TM gives intermetallic WRu5(10-10) (space group P-62m, No. 189) (4.1 Å thin film) a work function φ of 4.6 eV.
HSE06 predicts that rock salt BaPo has a G_H of 15.84 GPa, a VRH Young's modulus of 39.76 GPa, an elastic tensor component C11 of 64.51 GPa, an elastic tensor component C12 of 8.33 GPa, an elastic tensor component C44 of 10.58 GPa and a ν_H of 0.255.
HLE16 gives LiAlSi2O6 (space group C222) an ε_∞ (isotropic average) of 2.104 and a directionally averaged long-wavelength refractive index of 1.450. Measurements on LiAlSi2O6 (spodumene, C2/c) find a refractive index of 1.66 (at 589 nm, single representative index of anisotropic mineral).
r2SCAN predicts that intermetallic Rh8LiSn15 (space group Imm2, No. 44) has a unit-cell edge length a of 9.157 angstrom, a unit cell dimension b of 11.35 angstrom and a lattice parameter c of 9.028 angstrom.
BEEF-vdW gives a neutral Y-on-Zn antisite (14-fold site) in MgY3Zn4 (space group R-3m) (32-atom cell) a D(E) averaged from about 0.4 eV below to about 0.4 eV above E_F of 0.738 states/eV per atom.
PBEsol predicts that a (100) film of intermetallic HfNbAg (approx. thickness 8 Å, Li instead of the outermost Ag) has a D(E) averaged from about 0.2 eV below to about 0.2 eV above E_F of 0.866 states/eV per atom.
vdW-DF-cx predicts that a (010) slab of barium lanthanum oxide Ba3LaO4 (space group C2/m, No. 12) (3.8 Å thin film) has a theoretical VBM–CBM gap of 0.0 eV.
PBEsol gives BaMgS2 (space group Pnma) a bulk modulus of 32 GPa.
HSE06 gives a neutral O vacancy in Sc3SnO (space group Pm-3m) (35-atom cell, from the pure elements) (remark: doubtful: it includes the strain energy of another functional's geometry) an E_f of 5.2 eV.
v2-sregTM gives the (10-10) surface of δ-Pd2Al3 (space group P-3m1) (14.6 Å film) a work function φ of 4.6 eV.
r2SCAN gives a neutral missing silicon atom (v_Si) (site 4 of 4) in Si2CGe (space group Pmc21, No. 26) (32 atoms/cell) a maximum displacement of a host atom from its unrelaxed position of 0.431 angstrom.
vdW-DF gives intermetallic FeIr2Pd(11-20) (space group R-3m, No. 166) (4.0 Å thin film) a work function φ of 4.3 eV.
r2SCAN predicts that a (10-10) film of intermetallic MgNi2In (thickness: approx. 11 Å, indexing: ordered cell, substitution: Al for outermost In) has a D(E) averaged from about 0.2 eV below to about 0.2 eV above E_F of 0.705 states/eV per atom.
PBEsol+D3(BJ) gives InAl3As2Sb2 (space group Cm, No. 8) (remark: doubtful: it includes the strain energy of another functional's geometry) a formation energy per atom of -0.1 eV atom⁻¹.
r2SCAN gives bismuth-site cadmium (Cd_Bi) (site 2 of 2) in rhombohedral BaBiO3 (site fraction 1/6) a unit-cell edge length a of 6.119 angstrom, a lattice parameter c of 14.91 angstrom, an average distance from the dopant site to its 6 nearest neighbors of 2.266 angstrom and an atomic volume change ΔΩ/Ω_0 of -2.788 %.
r2SCAN+SOC gives Zn substituting for In (8-fold site) in La9Ru4In5 (space group I4/mmm) (1 in 10) (remark: doubtful: it includes the strain energy of another functional's geometry) a substitution energy E_sub of 1.0 eV.
r2SCAN gives intermetallic Nb3Mo2Ru (space group Cmmm, No. 65) a unit-cell edge length a of 4.525 angstrom, a unit cell dimension b of 13.58 angstrom, a lattice parameter c of 6.398 angstrom, a density ρ of 9.659 g/cm3, an average nearest-neighbour interatomic distance of 2.762 angstrom and a minimum interatomic distance of 2.756 angstrom.
HSE06 gives a neutral missing sulfur atom (v_S) in rubidium nickel sulfide Rb2Ni3S4 (space group Fmmm, No. 69) (36 atoms/cell) a theoretical width of the largest electronic gap close to E_F of 1.729 eV and a theoretical gap between the highest occupied and lowest unoccupied levels of 1.729 eV.
r2SCAN predicts that titanium-site lutetium (Lu_Ti) (11-fold site) in intermetallic Ti2Sn (space group P63/mmc, No. 194) (Lu doping level: 8.33%) has a unit-cell edge length a of 4.778 angstrom, a lattice parameter c of 5.681 angstrom, an average distance from the dopant site to its 11 nearest neighbors of 3.018 angstrom and an atomic volume change ΔΩ/Ω_0 of 3.164 %.
r2SCAN predicts that copper-site zinc (Zn_Cu) in Cs4Cu2SbBi (space group Amm2, No. 38) (site fraction 1/8) has a substitution energy E_sub of 0.2 eV.
r2SCAN predicts that the neutral germanium self-interstitial (Ge_i) in Sn2Si5C6Ge (space group P1, No. 1) (28 atoms per supercell, pure elements as reference) has an E_f of 5.9 eV.
rVV10 predicts that a sheet of barium bismuth fluoride BaBi2F12 (space group P-1, No. 2) (2 monolayers) has an energy of cleavage of 0.3 J/m².
PBEsol gives mercury-site silver (Ag_Hg) (site 6 of 7) in Hg7Se3Te4 (space group Cm, No. 8) (site fraction 1/21) a substitution energy E_sub of 0.5 eV.
BEEF-vdW predicts that a neutral missing magnesium atom (v_Mg) in magnesium yttrium oxide MgY2O4 (space group Imma, No. 74) (28 atoms/cell) (remark: doubtful: the cell, or its vacuum, may be too small for this result) has a theoretical width of the largest electronic gap close to E_F of 3.324 eV and a theoretical gap between the highest occupied and lowest unoccupied levels of 0.305 eV.
r2SCAN gives nickel-site gallium (Ga_Ni) (site 2 of 5) in intermetallic Fe4Co2PtNi9 (space group Pmmm, No. 47) (Ga doping level: 5.56%) a unit-cell edge length a of 3.591 angstrom, a unit cell dimension b of 3.612 angstrom, a lattice parameter c of 13.98 angstrom, an average distance from the dopant site to its 12 nearest neighbors of 2.519 angstrom and an atomic volume change ΔΩ/Ω_0 of 0.767 %.
HSE06 gives CsICl6(11-20) (space group R-3m, No. 166) (15.0 Å thin film) a theoretical direct band gap of 3.099 eV.
rev-vdW-DF2+U gives the lanthanum iron aluminum oxide La2FeAlO6 (space group I4/m, No. 87) (remark: not the ground state) a largest local magnetic moment (spin contribution) of 4.350 Bohr magnetons.
r2SCAN+D3(BJ)-ATM gives iridium-site titanium (Ti_Ir) (site 1 of 2) in intermetallic TaIr (space group Pmma, No. 51) (site fraction 1/12) a substitution energy E_sub of 1.4 eV.
r2SCAN gives Sn3Ge4Si3 (space group Imm2, No. 44) a unit-cell edge length a of 4.152 angstrom, a unit cell dimension b of 4.152 angstrom and a lattice parameter c of 29.48 angstrom.
HISS gives the (100) surface of Cd3Zn2S3Se2 (space group Imm2) (4.0 Å film) a theoretical direct band gap of 3.301 eV.
r2SCAN gives O substituting for F in YSeF (space group P4/nmm) (1 in 16) a substitution energy E_sub of 1.8 eV.
r2SCAN predicts that Li2TeF6(10-11) (space group P-31m, No. 162) (9.6 Å thin film) has a theoretical direct band gap of 4.495 eV.